DFT results

With PBEsol, we obtain for the (010) surface of Mo1 Pt5 (Cmmm) (t_film = 5.9 Å) a density of states within about 0.2 eV of the Fermi level of 1.440 states/eV per atom.